Computed values

Calculations on Cl4 I1 Tl5 (P4/mmm) with DFT-LDA yield a computed smallest direct gap of 2.192 eV.

With SCAN, we obtain for wurtzite SiGe (+4.5% biaxial strain in the (0001) plane) (remark: doubtful: the gap is so narrow that the bands may be crossed or inverted) a computed smallest direct gap of 0.025 eV.

Calculations on Al4PAs3 (Pmm2) with GW (G0W0@PBE) yield a computed smallest direct gap of 2.046 eV.

With HSE06@PBE, we obtain for Al1 In1 O3 (R-3c) a computed smallest direct gap of 3.708 eV.